Q: What does rev-vdW-DF2 give for P1 S3 Sb1 [Pmn2$_1$, #31] (remark: doubtful: the cell and its end members may not have kept one structure)?
A: The energy of mixing from Sb2S3 and P2S3 in the Pnma structure is 50.00 meV/atom.